| Crystal | Symmetry | Theory | Formation energy referenced to the I41/amd phases of TiO2 and SnO2 [meV/atom] |
|---|---|---|---|
| Ti3SnO8 | C222, orthorhombic | DFT-LDA | 24.02 |